Crystal & Symmetry & Case & Theory & Formation energy with respect to competing phases (PBEsol) [meV atom⁻¹] \\
\hline
cubic Sc₆Co₈Ir₈Si₇ & #225 & compare: mixture & PBEsol against the same mixture relaxed again & 20 \\
tetragonal Hf₂W₃Tc₂Zn & #123 & compare: mixture & PBEsol against the same mixture relaxed again & 74 \\
tetragonal Zr₂Ir₂SbAs & #115 & compare: mixture & PBEsol against the same mixture relaxed again & 20 \\
tetragonal Ni₃Pt₄ & #139 & compare: mixture & PBEsol against the same mixture relaxed again & 0.0 \\
trigonal LiZn₂ScS₄ & #156 & compare: mixture & PBEsol against the same mixture relaxed again & 30 \\
orthorhombic Co₂Si & #62 & compare: mixture & PBEsol against the same mixture relaxed again & -94 \\
orthorhombic Ba₃TeS₂ & #62 & compare: mixture & PBEsol against the same mixture relaxed again & 36 \\
orthorhombic ThCu₅Sb₃ & #63 & compare: mixture & PBEsol against the same mixture relaxed again & 138 \\
triclinic Be₂B₆O₁₁ & #2 & compare: mixture & PBEsol against the same mixture relaxed again & 19 \\
Ba3NiPd5 & P-3m1 & compare: mixture & PBEsol against the same mixture relaxed again & 23 \\
Li3WO4(OH) & P-1 & compare: mixture & PBEsol against the same mixture relaxed again & 26 \\
monoclinic NbAs₂ & #12 & compare: mixture & PBEsol against the same mixture relaxed again & -90 \\